| Compound | Case | Method | Shortest bond from adsorbate N to surface Rh [Å] | C-N bond length within the adsorbate [Å] | N-N bond length within the adsorbate [Å] |
|---|---|---|---|---|---|
| (CH3)2NNH2 on MeCp-covered Rh(111) (MeCp coverage 1.9 nm⁻²) | cell cross-section 1.57 nm^2 | rev-vdW-DF2 | 2.22 | 1.48 | 1.46 |